DFT results

Calculations on Na2TlAs [P21/m] with DFT (r2SCAN) yield a formation energy from the elements of -0.41 eV/atom.